Calculated properties

Formula; Space group; Case; Functional; Remark; Highest optical phonon frequency at Γ [1/cm]
MnNiP4; P2/m, No. 10; -; HSE06 hybrid DFT; without LO-TO splitting; 511
Hf6NiGe2; P-62m, No. 189; uniaxial [0001] strain of +1%, laterally clamped; PET-OMAD-S (machine-learned potential); without LO-TO splitting; 223
NiCuIn4; P4/mmm, No. 123; -; HSE06 hybrid DFT; without LO-TO splitting; 186
HgAlTlSnBr4; Cm, No. 8; -; HSE06 hybrid DFT; without LO-TO splitting; 194
ZrW2C; P63/mmc, No. 194; -; GGA-PBEsol; without LO-TO splitting; 672
SrCaNCl; R3m, No. 160; -; GGA-PBEsol; without LO-TO splitting; 411
BaSe2S; P-421m, No. 113; uniaxial strain ε = -1% along [100]; GGA-PBEsol; without LO-TO splitting; 353
ordered Sn0.875Si0.125; R3m, No. 160; +1.5% biaxial strain in (11-20), no Poisson relaxation; GGA-PBEsol; without LO-TO splitting; 300
NiPd4Al5; P4/mmm; -; GGA-PBEsol; without LO-TO splitting; 365
SrTiPt2Ga; I-4m2, No. 119; -1.5% equibiaxial strain in (001); GGA-PBEsol; without LO-TO splitting; 251
WO3; P21/c; -; PET-OMat-S (machine-learned potential); "doubtful; without LO-TO splitting"; 1008
SrGeSb2O8; C2/m, No. 12; -; CAM-B3LYP; without LO-TO splitting; 879
Zr2Ni2Sn; Cmmm, No. 65; -; PET-OMat-S (machine-learned potential); without LO-TO splitting; 247
Ag6Si; C2/m, No. 12; -; GGA-PBEsol; without LO-TO splitting; 275
ordered Zr2Ge0.5Si0.5; I422, No. 97; -3% equibiaxial strain in (100); r2SCAN meta-GGA; without LO-TO splitting; 342
Y2PtNi; P4/mmm, No. 123; -; GGA-PBEsol; without LO-TO splitting; 205